{"formula": "fluorinated wurtzite ZnO(10-10) with 11.9 F per nm²", "case": "O atom (bonded to C, and to Zn of the surface; accepting an H bond from O) of intact adsorbed acetylacetone (enol), adsorbed at an areal density of 0.75/nm²", "xc": "PBEsol ΔSCF on r2SCAN+rVV10 geometries", "remark": "not checked against measurements; the surface is metastable, as it has a lower form; at best metastable, as a reacted form is lower; a bond of the surface opens", "O 1s XPS chemical shift from O bound to C in gas-phase acetylacetone (Hacac) [eV]": 1.47}
{"formula": "amorphous In-Zn oxide (In:Zn = 1:2)", "case": "O atom (neighbours Zn at 1.98 Å (which has 4 O), Zn at 2.05 Å (4 O), Zn at 2.09 Å (5 O), In at 2.33 Å (5 O)), defect-free, quenched sample 5", "xc": "r2SCAN ΔSCF", "remark": "not checked against measurements; a learned potential made the glass", "EB(O 1s) − ⟨EB(O 1s, defect-free film)⟩ [eV]": -0.38}
{"formula": "HfO2/Si(001) stack", "case": "O atom (bonded to 3 Hf at 2.02 to 2.07 Å; 3.2 Å from the defect's centre; 3.6 Å into the amorphous HfO2 from the interface) at a Si dangling bond (backed by two Si and one O) with added NH2 (charge 0; 0.4 Å into the amorphous HfO2 from the interface) in a stack", "xc": "r2SCAN ΔSCF on HSE06 geometries", "remark": "atoms' shifts narrowly missed their lab check; one small model of the interface", "O 1s chemical shift relative to the same atom in the absence of the defect [eV]": -0.11}
{"formula": "indium gallium oxide (amorphous, 1 In per 1 Ga)", "case": "O atom (of those within 4 Å) whose 1s level changes most at an O vacancy (charge +2)", "xc": "HSE06 ΔSCF on r2SCAN geometries", "remark": "not checked against measurements; a learned potential made the glass; without the cell's charged background, about 0.2 eV higher per unit of positive charge; some sites aren't minima in HSE06; some sites include a lasting rearrangement of the glass", "relative O 1s binding energy (O mean in the defect-free film set to zero), mean across the 9 sites with 3 In + 1 Ga coordination [eV]": 0.41, "mean O 1s binding energy of the 3 sites bound to 4 In minus that of all O atoms in the defect-free film [eV]": 0.20, "relative O 1s binding energy (O mean in the defect-free film set to zero), mean across the 9 sites with 1 In + 2 Ga coordination [eV]": 0.32}
{"formula": "gallium zinc oxide (amorphous, 1 Ga per 5 Zn)", "case": "O atom (of those within 4 Å) whose 1s level changes most at an O vacancy holding one H (charge +1)", "xc": "r2SCAN ΔSCF", "remark": "not checked against measurements; a learned potential made the glass; without the cell's charged background, about 0.2 eV higher per unit of positive charge; some sites include a lasting rearrangement of the glass", "average O 1s chemical shift from the mean oxygen binding energy in the defect-free film (22 sites) [eV]": 0.14, "minimum ΔEB(O 1s) over 22 sites, referenced to the mean for O in the defect-free film [eV]": -0.63, "XPS binding-energy shift of O 1s from the oxygen average in the defect-free film (highest value among 22 sites) [eV]": 0.93, "relative O 1s binding energy (O mean in the defect-free film set to zero), mean across the 7 sites with 1 Ga + 2 Zn coordination [eV]": -0.10, "relative O 1s binding energy (O mean in the defect-free film set to zero), mean across the 7 sites with 1 Ga + 3 Zn coordination [eV]": 0.61, "mean O 1s binding energy of the 4 sites bound to 3 Zn minus that of all O atoms in the defect-free film [eV]": -0.48}
{"formula": "a-In–Ga–Zn–O with cation ratio In:Ga:Zn = 2:1:1", "case": "hydroxyl's O at interstitial H (charge -1; with two electrons trapped on metals)", "xc": "HSE06 ΔSCF on r2SCAN geometries", "remark": "a learned potential made the glass; without the cell's charged background, about 0.2 eV higher per unit of positive charge; most sites may ionize in a larger cell; some sites aren't minima in HSE06; most sites include a lasting rearrangement of the glass; most sites are probably less stable than at charge +1", "average O 1s chemical shift from the mean oxygen binding energy in the defect-free film (33 sites) [eV]": 1.09, "minimum ΔEB(O 1s) over 33 sites, referenced to the mean for O in the defect-free film [eV]": 0.00, "XPS binding-energy shift of O 1s from the oxygen average in the defect-free film (highest value among 33 sites) [eV]": 2.52, "relative O 1s binding energy (O mean in the defect-free film set to zero), mean across the 6 sites with 2 In + 1 Zn coordination [eV]": 1.16}
{"formula": "Ga2O3 in the amorphous phase", "case": "O atom (neighbours Ga at 1.88 Å (which has 5 O), Ga at 1.89 Å (4 O), Ga at 1.95 Å (4 O); 2.91 Å from the defect) at an O vacancy (charge 0; the missing O was bonded to 3 Ga; nearest metals Ga at 2.1 Å, Ga at 2.1 Å, Ga at 2.3 Å, Ga at 3.0 Å and Ga at 3.2 Å)", "xc": "LAK ΔSCF on r2SCAN geometries", "remark": "not checked against measurements; a learned potential made the glass", "EB(O 1s) − ⟨EB(O 1s, defect-free film)⟩ [eV]": 0.54}
{"formula": "SiO2 on relaxed Si0.25Ge0.75(001)", "case": "O atom (bonded to 2 Si at 1.62 to 1.67 Å with an angle of 119°; 3.1 Å from the defect's centre; 0.4 Å into the amorphous SiO2 from the interface) at a Ge dangling bond (backed by two Si and one Ge) (charge 0; spin moment 1 μB; 1.4 Å into the Si0.25Ge0.75 from the interface) in a stack", "xc": "r2SCAN ΔSCF on HSE06 geometries", "remark": "atoms' shifts narrowly missed their lab check; one small model of the interface; the alloy is an ordered stand-in; the mean of any spin-split line", "O 1s chemical shift relative to the same atom in the absence of the defect [eV]": -0.05}
{"formula": "amorphous In-Ga oxide (In:Ga = 2:1)", "case": "O atom (neighbours Ga at 1.88 Å (which has 5 O), In at 2.11 Å (6 O), In at 2.11 Å (6 O); 3.14 Å from the defect) at interstitial H (charge -1; as H on metal; nearest metals In at 1.8 Å, Ga at 2.5 Å, Ga at 2.8 Å, Ga at 2.9 Å and Ga at 3.0 Å)", "xc": "r2SCAN ΔSCF", "remark": "not checked against measurements; a learned potential made the glass; usually not the lowest form at this charge; includes a lasting rearrangement of the glass; without the cell's charged background, about 0.2 eV higher per unit of positive charge", "EB(O 1s) − ⟨EB(O 1s, defect-free film)⟩ [eV]": -0.44}
{"formula": "monoclinic HfO2", "case": "substitutional nitrogen on the oxygen site neighboring substitutional strontium on the hafnium site, charge +3, on the O site with 3 Hf at 2.04 to 2.14 Å, atom: O with 1 N at 1.27 Å, 2 Hf at 2.24 to 2.63 Å and 1 Sr at 2.40 Å, 1.3 Å from the defect", "xc": "r2SCAN ΔSCF", "remark": "such values missed their lab check; less sure, as charge may have moved towards the hole", "O 1s BE shift referenced to the same crystallographic site in the pristine host [eV]": 4.56, "O 1s binding energy minus its site-averaged value in the defect-free lattice [eV]": 4.31, "screening contribution to the O 1s binding-energy shift with respect to the corresponding site in the pristine crystal [eV]": -0.18}
{"formula": "a-In–Ga–Zn–O with cation ratio In:Ga:Zn = 3:1:2", "case": "O atom (neighbours Zn at 1.89 Å (which has 4 O), Zn at 1.91 Å (5 O), In at 2.10 Å (6 O); 3.59 Å from the defect) at an O vacancy with one H 3.3 Å away (charge -1; as H on metal; the missing O was bonded to 3 In and 1 Zn; the metals nearest to the vacant site are In at 1.7 Å, In at 2.1 Å, In at 2.5 Å, In at 2.7 Å and Zn at 3.7 Å)", "xc": "LAK ΔSCF on r2SCAN geometries", "remark": "not checked against measurements; a learned potential made the glass; it may ionize in a larger cell; metals trap two of the electrons, and in HSE06 such forms are almost never as stable as charge +1; without the cell's charged background, about 0.2 eV higher per unit of positive charge", "EB(O 1s) − ⟨EB(O 1s, defect-free film)⟩ [eV]": -0.84}
{"formula": "a-Al2O3 on a-In3GaZn2O8", "case": "O atom (bonded to 1 Al at 1.76 Å and 2 In at 2.06 to 2.09 Å; 2.9 Å from the defect's centre; 2.2 Å into the amorphous In3GaZn2O8 from the interface) at an O vacancy with added S (charge 0; 0.4 Å into the amorphous Al2O3 from the interface) in a stack", "xc": "PBEsol ΔSCF on HSE06 geometries", "remark": "atoms' shifts narrowly missed their lab check; one small model of the interface; includes a wider rearrangement of the stack", "O 1s core-level shift with respect to the mean binding energy in the interior of a-In3GaZn2O8 without the defect [eV]": 0.15, "initial-state (IS) core-level shift ΔEIS of O 1s, with the mean binding energy inside the defect-free amorphous In3GaZn2O8 taken as zero [eV]": -0.27, "core-hole relaxation contribution to the O 1s chemical shift vs. the defect-free a-In3GaZn2O8 interior average [eV]": 0.42}
{"formula": "a-HfO2 on a-InGaZn4O7", "case": "O atom (bonded to 1 Ga at 1.88 Å, 1 In at 2.13 Å and 1 Hf at 2.15 Å; bonded to the added Hf; 3.3 Å into the amorphous InGaZn4O7 from the interface) at Hf on Zn's site with added H (charge +3; 3.5 Å into the amorphous InGaZn4O7 from the interface) in a stack", "xc": "PBEsol ΔSCF on HSE06 geometries", "remark": "atoms' shifts narrowly missed their lab check; one small model of the interface; includes a wider rearrangement of the stack", "O 1s chemical shift relative to the same atom in the absence of the defect [eV]": 0.40, "initial-state part of the defect-induced O 1s BE shift (same atom, with vs. without the defect) [eV]": 0.40, "final-state (screening) contribution to the O 1s binding energy shift relative to the same atom in the defect-free structure [eV]": 0.00}
{"formula": "HfO2/SiO2 on Si0.75Ge0.25(001) strained to Si", "case": "O atom (bonded to 2 Si at 1.61 to 1.63 Å with an angle of 143°; 4.8 Å from the defect's centre; 1.1 Å into the amorphous SiO2 from the Si0.75Ge0.25/SiO2 interface at the channel's upper face) at a Si vacancy with added 3 H (charge 0; spin moment 1 μB; 2.9 Å into the Si0.75Ge0.25 from the Si0.75Ge0.25/SiO2 interface at the channel's upper face) in a stack", "xc": "r2SCAN ΔSCF on HSE06 geometries", "remark": "atoms' shifts narrowly missed their lab check; one small model of the interface; the alloy is an ordered stand-in; the mean of any spin-split line", "O 1s chemical shift relative to the same atom in the absence of the defect [eV]": 0.02}
{"formula": "indium gallium oxide (amorphous, 1 In per 5 Ga)", "case": "O atom (neighbours Ga at 1.85 Å (which has 4 O), Ga at 1.97 Å (5 O), In at 2.07 Å (4 O)), melt-quench model no. 7, without defects", "xc": "LAK ΔSCF on r2SCAN geometries", "remark": "not checked against measurements; a learned potential made the glass", "EB(O 1s) − ⟨EB(O 1s, defect-free film)⟩ [eV]": 0.24}
{"formula": "gaseous carbonyl fluoride (COF2)", "case": "O atom (bonded to C), molecule in vacuo", "xc": "all-electron r2SCAN ΔSCF on r2SCAN+rVV10 geometries", "O 1s XPS peak shift in binding energy, referenced to O with 2 bonded H neighbours in H2O vapour [eV]": 0.62}
{"formula": "ZrO2/SiO2/(001) Si heterostructure", "case": "O atom (bonded to 1 H at 0.99 Å and 2 Si at 1.79 to 1.80 Å; bonded to the added H; at the Si/SiO2 interface at the channel's upper face) at interstitial H (charge +1; 1.0 Å into the amorphous SiO2 from the Si/SiO2 interface at the channel's upper face) in a stack", "xc": "HSE06 ΔSCF", "remark": "atoms' shifts narrowly missed their lab check; one small model of the interface", "O 1s BE shift vs. the mean BE inside defect-free a-SiO2 on the channel's top surface [eV]": 1.85}
{"formula": "SiO2 on the polar planes of GaN", "case": "O atom (bonded to 2 Si at 1.60 to 1.64 Å with an angle of 156°; 2.4 Å from the defect's centre; 1.5 Å into the amorphous SiO2 from the interface at the N face (000-1) of GaN) at interstitial H (charge +1; 0.1 Å into the amorphous SiO2 from the interface at the N face (000-1) of GaN) in a stack", "xc": "HSE06 ΔSCF", "remark": "atoms' shifts narrowly missed their lab check; one small model of the interface", "O 1s chemical shift relative to the same atom in the absence of the defect [eV]": 1.34}
{"formula": "nitrided SiO2/Si(001)", "case": "O atom (bonded to 2 Si at 1.61 to 1.63 Å with an angle of 142°; 2.1 Å from the defect's centre; 5.5 Å into the amorphous SiO2 from the other interface) at a Si dangling bond (backed by three O) with added Cl (charge 0; 5.7 Å into the amorphous SiO2 from the interface) in a stack", "xc": "HSE06 ΔSCF", "remark": "atoms' shifts narrowly missed their lab check; one small model of the interface", "O 1s chemical shift relative to the same atom in the absence of the defect [eV]": 0.30}
{"formula": "indium zinc oxide (amorphous, 1 In per 5 Zn)", "case": "O atom (neighbours Zn at 1.92 Å (which has 3 O), Zn at 1.94 Å (4 O), In at 2.13 Å (6 O); 3.17 Å from the defect) at interstitial H (charge -1; as H on metal; nearest metals Zn at 1.7 Å, Zn at 1.7 Å, Zn at 1.7 Å, Zn at 3.3 Å and Zn at 3.4 Å)", "xc": "LAK ΔSCF on r2SCAN geometries", "remark": "not checked against measurements; a learned potential made the glass; usually not the lowest form at this charge; without the cell's charged background, about 0.2 eV higher per unit of positive charge", "EB(O 1s) − ⟨EB(O 1s, defect-free film)⟩ [eV]": -0.64}
{"formula": "α-quartz GeO2", "sg": "P3_121", "case": "substitutional fluorine on the oxygen site neighboring a hydrogen interstitial defect, charge 0, atom: O with 2 Ge at 1.76 to 1.79 Å, 2.6 Å from the defect", "xc": "r2SCAN ΔSCF", "remark": "such values missed their lab check", "O 1s core-level shift (CLS) referenced to the ideal bulk crystal [eV]": -0.35, "initial-state O 1s binding-energy shift with respect to the pristine crystal [eV]": -0.25, "final-state term of the O 1s CLS (referenced to the defect-free bulk) [eV]": -0.10}
{"formula": "Al2O3/Al0.25Ga0.75N(0001) interface", "case": "O atom (bonded to 3 Al at 1.73 to 1.94 Å; 1.9 Å from the defect's centre; 4.2 Å into the amorphous Al2O3 from the interface at the Ga face (0001) of Al0.25Ga0.75N) at an O vacancy (charge 0; 2.7 Å into the amorphous Al2O3 from the interface at the Ga face (0001) of Al0.25Ga0.75N) in a stack", "xc": "r2SCAN ΔSCF on HSE06 geometries", "remark": "atoms' shifts narrowly missed their lab check; one small model of the interface; the glass has partly ordered; atoms move off their sites", "O 1s core-level shift with respect to the mean binding energy in the interior of a-Al2O3 without the defect [eV]": -0.59}
{"formula": "Al2O3/In0.5Ga0.5As(001) with the substrate ending in a cation plane", "case": "O atom (bonded to 1 Si at 1.64 Å and 1 Al at 1.91 Å with an angle of 123°; bonded to the added Si; 0.4 Å into the amorphous Al2O3 from the interface) at a Ga dangling bond (backed by two As and one O) with Si in place of the Ga (charge +1; spin moment 1 μB; 0.5 Å into the In0.5Ga0.5As from the interface) in a stack", "xc": "HSE06 ΔSCF", "remark": "atoms' shifts narrowly missed their lab check; one small model of the interface; the alloy is an ordered stand-in; the mean of any spin-split line; the defect has rebonded away from its first site", "O 1s core-level shift with respect to the mean binding energy in the interior of a-Al2O3 without the defect [eV]": 0.29}
{"formula": "gallium zinc oxide (amorphous, 1 Ga per 1 Zn)", "case": "O atom (of a hydroxyl; neighbours Ga at 1.95 Å (which has 3 O), Zn at 2.05 Å (4 O); H at 0.970 Å; 0.97 Å from the defect) at interstitial H (charge -1; as a hydroxyl; nearest metals Ga at 2.5 Å, Zn at 2.6 Å, Zn at 2.7 Å, Ga at 2.7 Å and Ga at 3.6 Å)", "xc": "HSE06 ΔSCF on r2SCAN geometries", "remark": "a learned potential made the glass; metals trap two of the electrons; includes a lasting rearrangement of the glass; without the cell's charged background, about 0.2 eV higher per unit of positive charge", "EB(O 1s) − ⟨EB(O 1s, defect-free film)⟩ [eV]": 1.47}